WSSe [P$\bar{3}$m1], two-dimensional crystal, thickness of 3 layers by DFT-PBE (remark: doubtful) → conduction band minimum below the vacuum level 4.28 eV
brucite H$_2$MgO$_2$, two-dimensional crystal, thickness of 2 layers by HSE06@PBE → conduction band minimum below the vacuum level 0.83 eV
MgSn3O4, sheet by DFT-PBE (remark: doubtful) → conduction band minimum below the vacuum level 2.71 eV
HfS$_2$ [P6$_3$/mmc], two-dimensional crystal, thickness of 2 layers by DFT-PBEsol → conduction band minimum below the vacuum level 6.17 eV
ScInO$_3$ [R3c], (11$\bar{2}$0) surface, 5.4 Å thick film by vdW-DF → conduction band minimum below the vacuum level 4.47 eV
W$_2$MoS$_6$ [Cm], two-dimensional crystal, 1-layer-thick film by HSE06@PBE → conduction band minimum below the vacuum level 3.70 eV
Pt$_2$SSe$_3$ [Pm], two-dimensional crystal, thickness of 2 layers by rev-vdW-DF2 (remark: doubtful) → conduction band minimum below the vacuum level 5.18 eV
GaAlP$_2$ [R3m], (11$\bar{2}$0) surface, 9.7 Å thick film by LAK → conduction band minimum below the vacuum level 4.28 eV
AlSb [F-43m], (110) surface, 4.4 Å film by DFT-PBE → conduction band minimum below the vacuum level 3.71 eV [expt.: electron affinity = 3.6 eV (single crystal, (110) face, 300 K)]
2H-CuInO2 [P63/mmc], (11-20) surface, 5.0 Å film by PBE+D4 → conduction band minimum below the vacuum level 4.31 eV
Hg3O2Cl2 [P21/c], (001) surface, 12.8 Å film by PBE+D4 (remark: doubtful: the cells may differ in a second way, such as a distortion that only some of them made, so their differences needn't come from the stated change) → conduction band minimum below the vacuum level 5.90 eV
InGaSe$_2$ [P6$_3$mc], two-dimensional crystal, thickness of 4 layers by PBE+D3(BJ) (remark: doubtful) → conduction band minimum below the vacuum level 5.07 eV